DFT results

orthorhombic AgCuCoSn (space group Pmm2)
functional: PET-OMat-S (machine-learned potential)
bulk modulus B: 106 GPa

LaSH (space group P4/nmm)
functional: PBE+D3
bulk modulus B: 76 GPa

trigonal InAl<sub>2</sub>Bi<sub>3</sub> (space group P3m1)
functional: DFT (PBEsol)
bulk modulus B: 40 GPa

cubic cadmium thiogallate (space group Fd-3m)
functional: DFT (PBEsol)
bulk modulus B: 82 GPa